Simulation summary

At the vdW-DF3-opt2 level, trigonal ZrTe2 (zirconium ditelluride) (P-3m1) shows a net magnetization of 0.00 μB per atom.

According to r2SCAN+U, tetragonal PdNiTeO6 (P42nm) has a net magnetization of 0.00 μB per atom.